DFT results

Formula, System, Theory, Remark, Result
clean anatase TiO2(001), "etch step CF4(g) → CF3 (on 1 O and 1 Ti) + F (on 1 Ti) (CF4 breaking its C-F bond), 1.28 nm² surface cell", r2SCAN+rVV10, the saddle covers only a later part of the step, q_TS(Ti) of the reacting atom (Bader) 2.33 e; q_TS(O) of the reacting atom (Bader) -0.93 e; q_TS(C) of the reacting atom (Bader) 2.52 e; q_TS(F) of the reacting atom (Bader) -0.64 e
clean TiN(100), "reaction MoO2Cl2 → MoO2Cl* + Cl* at a full inhibitor layer of aniline (bound by aniline → C6H6N* + ½ H2; 4.5 per nm²), less one molecule per cell,, 1.78 nm² supercell", r2SCAN+rVV10, -, "Bader atomic charge of the Ti atom taking part in the reaction, at the transition state 1.82 e; Bader atomic charge of the Mo atom taking part in the reaction, at the transition state 1.98 e; Bader atomic charge of the Cl atom taking part in the reaction, at the transition state -0.65 e"